Calculated properties

Formula & Symmetry & Case & Functional & Remark & HSE06 diffusion barrier for interstitial hydrogen along the most favourable path [eV] \\
\hline
langasite-type La₃Ga₅HfO₁₄ & - & ion: H, by: interstitial, directions: 1 & a search for hops corrected in HSE06 (with a learned potential, which alone relaxed some or all structures) & - & 0.66 \\
BaZr(BO3)2 & R-3 & ion: H, by: interstitial, directions: 1 & HSE06 (on a learned potential's structures, which DFT didn't relax again where its forces were small, with any size correction from that potential's own relaxations, and in HSE06's lattice) & - & 0.5 \\
dibarium ferrite (Ba₂Fe₂O₅) & P4/mmm & - & HSE06 (on a learned potential's structures, which DFT didn't relax again where its forces were small, with any size correction from that potential's own relaxations, and in HSE06's lattice) & - & 0.54 \\
Sr₃MnGe₂O₉ & P3̄m1 & ion: H, by: interstitial, directions: 1 & a search for hops corrected in HSE06 (with a learned potential, which alone relaxed some or all structures) & - & 0.34 \\
spinel sodium wolframate & - & ion: H, by: interstitial, directions: 1 & a search for hops corrected in HSE06 (with a learned potential, which alone relaxed some or all structures) & - & 0.21 \\
xenotime-type lutetium orthoarsenate & - & ion: H, by: interstitial, directions: 1 & a search for hops corrected in HSE06 (with a learned potential, which alone relaxed some or all structures) & - & 0.27 \\
orthorhombic perovskite barium cerium oxide & Pnma & ion: H, by: interstitial, directions: 1 & a search for hops corrected in HSE06 (with a learned potential, which alone relaxed some or all structures) & here with no correction for the supercell's size & 0.29 \\
ScGaSiO₅ & Pnma & ion: H, by: interstitial, directions: 1 & a search for hops corrected in HSE06 (with a learned potential, which alone relaxed some or all structures) & - & 0.2 \\
zircon-type gadolinium(III) arsenate & - & ion: H, by: interstitial, directions: 1 & a search for hops corrected in HSE06 (with a learned potential, which alone relaxed some or all structures) & - & 0.23 \\
GaVO₃ & P1̄ & ion: H, by: interstitial, directions: 1 & a search for hops corrected in HSE06 (with a learned potential, which alone relaxed some or all structures) & - & 0.39 \\
Mg2ZnO3 & I4/mmm & ion: H, by: interstitial, directions: 1 & a search for hops corrected in HSE06 (with a learned potential, which alone relaxed some or all structures) & here with no correction for the supercell's size & 0.4 \\
Ba₅MgSc₂Mo₂O₁₅ & Immm & - & HSE06 (on a learned potential's structures, which DFT didn't relax again where its forces were small, with any size correction from that potential's own relaxations, and in HSE06's lattice) & - & 0.32 \\